{"formula": "a-InGaZnO₄ cooled at a rate of 270 × 10¹² K/s", "case": "In atom (neighbours O at 2.09, 2.12, 2.13, 2.22, 2.41 and 2.56 Å; nearest metal Zn at 3.19 Å; 3.37 Å from the defect) at an O vacancy (charge +2; the missing O was bonded to 1 In, 1 Ga and 2 Zn; nearest metals Zn at 1.6 Å, In at 2.3 Å, Zn at 2.3 Å, Ga at 2.7 Å and In at 3.4 Å)", "xc": "HSE06 on r2SCAN geometries", "remark": "such values missed their lab check, which had only other elements; a learned potential made the glass", "QCC C_Q for In-115 [MHz]": -196, "EFG asymmetry parameter η": 0.76}